Simulation summary

formula	symmetry	theory	volume [Å³/atom]
Mo2AgYO8	P-3m1	r2SCAN meta-GGA	16.8